Computed values

HfTi2SiO8 in Cmm2
functional: DFT (LDA)
mean electron mass: 1.28 m_e

Sn4S7Se in R3m
functional: DFT (r2SCAN)
remark: doubtful
hole mass (harmonic mean over directions): 1.021 m_e

Sn₂TaTi₃ in P-3m1
functional: PET-MAD-S 1.6 (machine-learned potential)
remark: without LO-TO splitting
top optical phonon: 278 cm-1

Al₂GaSb₃ in Imm2
functional: DFT (LDA)
volume: 28 Å³/atom

Bi₂F₂STe in P3m1
functional: optPBE-vdW
remark: doubtful
hole mass (harmonic mean over directions): 0.727 m_e

SrHOBr in P63mc
functional: DD-PBE0
computed band gap: 7.3 eV

Ga2AlAs3 in I-4m2, at 0.5 GPa
functional: DFT (r2SCAN)
remark: doubtful: two programs disagree under PBEsol
lattice thermal conductivity along the c axis at 300 K: 30.49 W/(m K)

AsGa in P4₂/mnm, +3.6% biaxial strain in the (001) plane, other dimensions held
functional: DFT (r2SCAN)
lowest optical phonon at the zone centre (negative if imaginary): 39.55 cm⁻¹

Cu₂GeHgS₃Te in Cm
functional: r²SCAN+D3(BJ)
remark: doubtful: the gap is so narrow that the bands may be inverted
hole mass (harmonic mean over directions): 0.796 m_e

C₆Ge₅W in C222, at 12 GPa
functional: r²SCAN+SOC
density of states within about 0.4 eV of the Fermi level: 0.307 states/eV per atom

AlGa₂Ti in I-4m2
functional: DFT (PBEsol)
energy of formation: -0.5 eV/atom

HfMgAl2 in P4/mmm
functional: DFT (PBEsol)
elastic constant C13: 57.48 GPa
elastic constant C33: 174.8 GPa
elastic constant C44: 79.13 GPa
Drude plasma energy (mean over directions): 5.250 eV
Drude plasma energy (in the basal plane): 5.113 eV
Drude plasma energy (along c): 5.514 eV

Rb4PdPtSe4 in C2/m
functional: DFT (r2SCAN)
mean electronic relative permittivity: 5.521
long-wavelength refractive index (mean over directions): 2.350

Cl₂Fe₂OS₂Sr₂ in I4/mmm, +2% uniaxial strain along [001], other dimensions held
functional: DFT (r2SCAN)
mean distance to the nearest neighbour: 2.579 Å
shortest distance from S to its first shell of neighbours: 2.675 Å
longest distance from S to its first shell of neighbours: 2.675 Å

Na₂NiSnTe₄ in I-4
functional: DFT (r2SCAN)
density: 4.891 g/cm³
mean distance to the nearest neighbour: 2.704 Å
lattice constant a: 7.590 Å
lattice constant c: 8.648 Å
mean distance from the Ni site to its 4 nearest neighbours: 2.478 Å

N₂O₂Pt in R-3m, +4.5% biaxial strain in the (0001) plane, other dimensions held
functional: PBEsol0
computed smallest direct gap: 4.132 eV